Simulation summary

r²SCAN run on Ni diffusion along the Σ5(210)[001] STGB in fcc Cu (remark: this method missed its lab check; may depend on the cell's width) finished: activation energy Q for diffusion parallel to [001], incl. any defect formation = 0.95 eV, activation energy in the easiest direction minus the bulk value = -1.33 eV, segregation-corrected activation energy difference, Qgb + E_seg − Q_bulk (easiest direction) = -1.33 eV
r2SCAN+rVV10 run on initially unpassivated, dimerized germanium (100) in the buckled p(2×2) structure, after adsorbing 1.6 oxygen atoms per nm², 1.28 nm² surface cell (remark: a rebuilt layer, which a real surface needn't reach; this method missed its lab check on level shifts) finished: E_VBM − E_vac for the upper half of the slab = -5.22 eV, local LUMO energy in the slab's upper half (vacuum level as zero) = -4.58 eV
DD-r2SCAN run on zinc-blende SiGe in F-43m, Ga on Si's site next to P on Ge's site, an ordered alloy, in its lowest form at each charge (remark: not checked against measurements) finished: lowest eigenvalue of the elastic dipole tensor in charge state 0 (positive for lattice expansion) = -1.5 eV, intermediate principal elastic dipole component, charge 0 (sign convention: positive = expansive) = -1.5 eV, largest principal value of the elastic dipole tensor in charge state 0 (positive for lattice expansion) = -1.2 eV
a collision-limit estimate on ωB97M(2)//PBE0-D3(BJ) run on gas-phase reaction Sc(NH2)3 → Sc(NH2)2 + NH2 (remark: not checked against measurements) finished: upper-bound log10 k(p→∞) at 200 °C, with k in s⁻¹ = -28.1, upper-bound log10 k(p→∞) at 300 °C, with k in s⁻¹ = -20.0, upper-bound log10 k(p→∞) at 400 °C, with k in s⁻¹ = -14.3
HSE06 on r2SCAN geometries run on amorphous InGaZnO4 (cooled at 3 K/ps), O vacancy (charge +1; the missing O was bonded to 3 Ga; nearest metals Ga at 1.9 Å, Ga at 1.9 Å, Ga at 2.2 Å, Ga at 2.9 Å and Zn at 3.4 Å) (remark: not checked against measurements; a learned potential made the glass; this form is never the stable one in HSE06) finished: rms width of the whole ESR spectrum from In, Ga and H hyperfine coupling = 58.2 mT, standard deviation σ of the entire In, Ga and H hyperfine pattern in ESR after removing the nucleus with the largest contribution = 12.0 mT, fractional spin participation ratio in a supercell of approximately 170 atoms = 0.042
PBE0-D3(BJ)//ωB97X-D3(BJ) run on the gas-phase protolysis NbI5 + HCOOH → Nb(HCOO)I4 + HI (remark: the same calculation in ωB97M-V missed its lab check on activation energies; the saddle lies below the separated products) finished: 298 K activation enthalpy for the singlet channel measured from the separated-reactant asymptote = 0.5 kJ/mol
B2GP-PLYP-D3(BJ)//ωB97X-D3(BJ) run on gaseous TaF5(OH2), name: aquapentafluorotantalum (remark: not checked against measurements) finished: AIE (cation rearranges) = 11.87 eV, vertical electron affinity (VEA) = 0.22 eV, electron affinity E(optimized neutral) − E(optimized anion) = 0.58 eV, vertical detachment energy (VDE) of the anion = 1.82 eV
r2SCAN+rVV10 run on W single atom on a free-standing 1H-WS2 monolayer with a single O-for-S substitution in the top S layer, landing site for approach from below finished: net Bader charge of W = 0.89 e, μ_W (Hirshfeld) = 2.61 μB, spin moment of the whole cell (N↑ − N↓) = 4 μB, nearest-neighbour W–S distance = 2.23 angstrom, nearest-neighbour W-W distance = 2.75 angstrom
PBEsol on r2SCAN+rVV10 geometries run on freestanding Hf0.5Zr0.5O2 membrane with (010) faces and 8 cation layers, derived from the antipolar orthorhombic Pbca polymorph, indices in the a, b, c = 10.0, 5.2, 5.1 Å setting, Hf/Zr alternating plane by plane, adsorbate-free (remark: not checked against measurements) finished: surface formation energy (mean of both faces) = 1.7 J/m², energy above the bulk monoclinic (P21/c) polymorph = 376.7 meV per cation, E_rel of the parent crystal (reference: bulk monoclinic P21/c) = 40.9 meV per cation, unsigned vacuum potential jump ΔV_vac between opposite faces = 0.88 eV
r2SCAN+rVV10 run on stack of α-In2Se3-type Ga2Se3 (fourfold side down), α-In2Se3-type Ga2Se3 (fourfold side up) and α-In2Se3-type Ga2Se3 (fourfold side down) (bottom to top) in AbBcA BcAaB AbBcA stacking, stacking listed bottom to top, anions in uppercase (remark: not checked against measurements) finished: average electrostatic potential at the atoms of layer 2 relative to those of layer 1 (layers numbered from the bottom) = 5.3 mV, net electron transfer from layer 1 to the overlying layer 2 = -0.01 ×10¹² cm⁻², average electrostatic potential at the atoms of layer 3 relative to those of layer 2 (layers numbered from the bottom) = -10.5 mV, net electron transfer from layer 2 to the overlying layer 3 = 0.04 ×10¹² cm⁻²
r2SCAN+rVV10 run on EtNH2 adsorbed on fluorinated α-Al2O3(0001), with 15.3 bridging F per nm², 0.73 intact molecules per nm² (remark: not checked against measurements) finished: adsorbate binding energy Eb (more negative = stronger binding) = -0.32 eV
r²SCAN run on N_O + H near the interface of amorphous HfO2 on amorphous InGaZn4O7, in the amorphous InGaZn4O7, 2.7 Å away from interface 1 (remark: one site in one model; a metastable level in HSE06; the glass itself may hold the carrier; the passivant doesn't stay bonded at the defect; the same calculation in HSE06 missed its lab check) finished: (+1/0) charge transition level above the a-InGaZn4O7 VBM = 0.18 eV
LDA + Landauer transport run on fcc Rh(111) / L10 TiAl(101) junction, bottom-to-top order, 13:6 surface-cell match, maximum strain 1%, 16° twist between close-packed rows of successive crystals (remark: the same calculation in r2SCAN missed its lab check on sharp joins of pure metals; an idealized interface; its magnetic state is unsure) finished: resistance–area product (RA) = 1.07 fΩ m², mean electron reflectance for upward incidence from the lower Rh = 75.6 %, mean electron reflection probability for incidence from the upper TiAl = 39.1 %, ballistic Landauer conductance per unit area = 0.5334 ×10¹⁵ S/m²
RPBE//rev-vdW-DF2 run on elementary step SiI2CH3* + * → CH3* + SiI2* on Si-terminated TiSi2(111) in the C54 phase (remark: not checked against measurements) finished: reaction energy relative to isolated adsorbed species, without coadsorbate interactions = 0.32 eV
rev-vdW-DF2//r2SCAN+rVV10 run on initially bare wurtzite ZnO(10-10), after adsorbing 3.0 HCl per nm², removal of one surface atom as ZnCl2(g), 1.34 nm² cell (remark: not checked against measurements; an upper bound) finished: energy of removal at the most favourable site found, using surface ligands where any are needed = 3.14 eV
HSE06 run on ferroelectric orthorhombic O2Zr, Li on the Zr site (remark: this charge state isn't settled) finished: r_min(Li–O), charge state q = +3 = 1.82 angstrom, off-center distance of the Li dopant, charge state +3 = 0.73 angstrom, r_min(Li–O), charge state q = +2 = 1.89 angstrom, off-center distance of the Li dopant, charge state +2 = 0.75 angstrom
transition-state theory on ωB97M-V//r2SCAN+rVV10 run on amorphous Si3N4 with 4.3 NH2 and 4.3 NH per nm², reaction FC6H4NH2 → C6H5FN* + H* (by N-H scission, opening one of the surface's Si-N bonds), 1.16 nm² cell, gas at 10 Pa (remark: r2SCAN+rVV10 missed its lab check on sticking probabilities; a lower path may exist; its edge-sharing tetrahedra may be unusually reactive; one patch of a glass that a learned potential made; the slab has a lower form) finished: base-10 logarithm of the reverse rate coefficient in s⁻¹ at 250 °C = -1.0
transition-state theory on optB88-vdW//r2SCAN+rVV10 run on bare Ru(0001), NH3 adsorbed on a full inhibitor layer of butanethiol (bound by BuSH → C4H9S* + ½ H2; 5.7 per nm²), 1.57 nm² cell, gas at 10 Pa (remark: r2SCAN+rVV10 missed its lab check on layers' densities and losses; includes a rearrangement of the surface) finished: log10 θeq of the intact molecule at 250 °C, neglecting reactions = -13.1
RPBE run on diffusion of the pair of substitutional S and a vacancy on Si sites along the (114)[1-10] symmetric tilt grain boundary in C11b WSi2 (remark: not checked against measurements) finished: E_seg relative to the same defect in bulk WSi2 (negative = bound) = -2.54 eV
a collision-limit estimate on r2SCAN-D4//PBE0-D3(BJ) run on gas-phase reaction Hf(MeCp)(OtBu)3 → Hf(MeCp)(OtBu)2 + OtBu (remark: not checked against measurements) finished: upper-bound log10 k(p→∞) at 200 °C, with k in s⁻¹ = -29.9, upper-bound log10 k(p→∞) at 300 °C, with k in s⁻¹ = -21.0, upper-bound log10 k(p→∞) at 400 °C, with k in s⁻¹ = -14.8
PBEsol ΔSCF on r2SCAN+rVV10 geometries run on α-cristobalite SiO2(101) with 4.9 single silanols per nm², C atom (in C9H16HfN2; bonded to 2 H and N) of the adsorbed product of the step O-Hf(C5H5)(NMe2)2* + H → O-Hf(C5H5)(NMe2)(NMeCH2)* + H2 (earlier: HfCp(NMe2)3 binds at O-H and loses NMe2 as HNMe2), coverage 0.61 per nm² (remark: its lab check passed, but had no case like this; the product may have lower forms; about the mean of a spin-split line) finished: binding energy Eb of the carbon 1s level with respect to the vacuum level of the surface without adsorbates (calibrated to one measured line) = 290.01 eV
GGA-PBEsol run on P3Pd3Sr2 in Immm, crystal structure from r²SCAN, cell edges a, b, c in order of increasing length finished: resistivity–mean free path product for transport along a, constant-λ approximation = 20.7 ×10⁻¹⁶ Ω m², (ρ₀λ)_b, constant mean free path = 22.5 ×10⁻¹⁶ Ω m², ρλ along the c axis at constant λ = 56.4 ×10⁻¹⁶ Ω m², product of bulk resistivity and electron mean free path ρ0λ (constant λ, conductivity averaged over directions) = 27.2 ×10⁻¹⁶ Ω m²
rev-vdW-DF2 run on Ti(HBr)(NH)* fragmentation step giving Ti(NH)* + HBr* on a TiN(100) slab with an N/Ti mixed termination (remark: freeing the products takes more than this barrier; a reactant or product has no intact minimum) finished: Ti-Br bond length in the transition state (breaking bond) = 3.62 angstrom, modulus of the imaginary harmonic frequency of the transition structure on a rigid slab = 36 1/cm, Q_ads^TS (Bader, net) = -0.06 e, ΔZPE‡ (forward) = 0.01 eV
GGA-PBEsol run on BaHg in Pm-3m finished: lattice parameter a = 4.090 angstrom [measured: a = 4.133 Å (CsCl type)]
r²SCAN run on In-Ga-O in the amorphous phase (In:Ga at. ratio 3:1), In atom (bonded to 4 O; to 5 O without the defect; 2.23 Å from the defect) at an O vacancy (charge 0; the missing O was bonded to 2 In and 1 Ga; nearest metals Ga at 1.6 Å, In at 2.0 Å, In at 2.2 Å, Ga at 3.0 Å and In at 3.5 Å) (remark: such values missed their lab check, which had only other elements; a learned potential made the glass) finished: ¹¹⁵In C_Q = -218 MHz, EFG asymmetry parameter η = 0.53
binary-encounter-Bethe (BEB) theory on Hartree-Fock orbitals with an ωB97M-V threshold run on gaseous PbF, name: lead monofluoride (remark: not checked against measurements; too low, as an outer core shell is left out) finished: total EI cross section (8 eV) = 0.0898 Å², total EI cross section (10 eV) = 0.545 Å², total EI cross section (12 eV) = 0.926 Å², total EI cross section (15 eV) = 1.48 Å², total EI cross section (20 eV) = 2.51 Å², total EI cross section (30 eV) = 3.84 Å²
scalar-relativistic LDA run on free pair of neutral neon and vanadium atoms, most stable electronic state found, E = 0 for the dissociated atoms (remark: not checked against measurements) finished: pair potential V(r) at r = 0.9 Å = 66.92 eV, pair potential V(r) at r = 1 Å = 44.18 eV, pair potential V(r) at r = 1.1 Å = 28.46 eV, pair potential V(r) at r = 1.2 Å = 17.84 eV, pair potential V(r) at r = 1.3 Å = 11.04 eV, pair potential V(r) at r = 1.4 Å = 6.825 eV
binary-encounter-Bethe (BEB) theory on Hartree-Fock orbitals with an ωB97M-V threshold run on gaseous ZnMe(OtBu), name: (tert-butoxo)(methyl)zinc (remark: not checked against measurements) finished: total EI cross section (70 eV) = 17.6 Å², total EI cross section (100 eV) = 17.4 Å², total EI cross section (200 eV) = 14.4 Å², total EI cross section (500 eV) = 8.82 Å², total EI cross section (1000 eV) = 5.49 Å²
ωB97M-V//ωB97X-D3(BJ) run on F-loss channel forming CF3CFCH2OH⁻ in DEA to gaseous C2F5CH2OH, parent molecule: 2,2,3,3,3-pentafluoro-1-propanol (remark: not checked against measurements) finished: thermochemical threshold Eth(0 K) = 3.16 eV
r2SCAN + dilute-defect thermodynamics run on Pt2Si in I4/mmm, native Si interstitial (remark: not checked against measurements) finished: E_f,eff (low T, stoichiometric composition) = 3.16 eV
HSE06 on r2SCAN+rVV10 geometries run on polar orthorhombic (Pca21) HfO2 with Gd on 6.25% of the cation sites, Sc on 6.25% of the cation sites and compensating vacancies on 3.12% of the O sites, stress-free, one quasi-random Hf28Gd2Sc2O62 cell, lowest unconstrained path found for polarization reversal in 32 formula units (remark: 4f levels left out) finished: theoretical band gap Eg (at the transition state) = 5.9 eV
harmonic transition-state theory on r2SCAN+rVV10//rev-vdW-DF2 run on dissociation of adsorbed CH2 into adsorbed CH and H on the Al/Co-terminated CoAl(110) surface (remark: the same calculation in rev-vdW-DF2 missed its lab check on barriers; the slab's lower magnetic state isn't used) finished: log10 of the rate constant of the forward reaction in s⁻¹ at 200 °C = 12.8, log10 of the rate constant of the forward reaction in s⁻¹ at 300 °C = 12.8, log10 of the rate constant of the forward reaction in s⁻¹ at 400 °C = 12.9, log10 of the backward rate constant in site⁻¹ s⁻¹ at 300 °C and unit coverages = 6.9